First-principles data

According to PBE, HfZrS<sub>4</sub> (space group P-6m2) (on the lattice of ZrMoS4) (remark: doubtful) has a density of states within about 0.2 eV of the Fermi level of 0.115 states/eV per atom.